tetragonal Rb$_{3}$Ge$_{2}$I$_{7}$ (I4/mmm) by r2SCAN+rVV10 -> mean Bader atomic volume of rubidium 32.1 Å^3, mean Bader atomic volume of germanium 18.4 Å^3, mean Bader atomic volume of iodine 51.3 Å^3
orthorhombic Ba$_{2}$MnO$_{4}$ (Pnma) by r2SCAN+U -> mean Bader atomic volume of barium 23.4 Å^3, mean Bader atomic volume of manganese 8.5 Å^3, mean Bader atomic volume of oxygen 15.3 Å^3
La2MnInSe5 (Cmc2_1) by r2SCAN+rVV10 -> mean Bader atomic volume of lanthanum 21.5 Å^3, mean Bader atomic volume of manganese 13.5 Å^3, mean Bader atomic volume of indium 19.9 Å^3, mean Bader atomic volume of selenium 29.9 Å^3
monoclinic Fe$_{2}$OsBr$_{8}$ (C2/m) by r2SCAN+U+rVV10 -> mean Bader atomic volume of iron 14.2 Å^3, mean Bader atomic volume of osmium 15.5 Å^3, mean Bader atomic volume of bromine 34.5 Å^3
Ba7RhAu4 (Cm) by DFT (r2SCAN) -> mean Bader atomic volume of barium 34.1 Å^3, mean Bader atomic volume of rhodium 40.7 Å^3, mean Bader atomic volume of gold 47.0 Å^3
LiMg3Ag (Cmcm) by DFT (r2SCAN) -> mean Bader atomic volume of lithium 3.9 Å^3, mean Bader atomic volume of magnesium 13.2 Å^3, mean Bader atomic volume of silver 52.2 Å^3
V2O5 (P21/c) by r2SCAN+rVV10 -> mean Bader atomic volume of vanadium 7.7 Å^3, mean Bader atomic volume of oxygen 16.5 Å^3
orthorhombic Nb$_{3}$PN (Cmcm) by DFT (r2SCAN) -> mean Bader atomic volume of niobium 13.8 Å^3, mean Bader atomic volume of phosphorus 17.4 Å^3, mean Bader atomic volume of nitrogen 10.3 Å^3